Calculated properties

According to r²SCAN, Ta segregated at the Σ9 (221)[1-10] symmetric tilt grain boundary in bcc Mo (substituting on the most open Mo site, one solute atom per 0.89 nm²) (remark: this method missed its lab check) has a segregation energy from a substitutional site in bulk Mo (negative if bound) of -0.37 eV.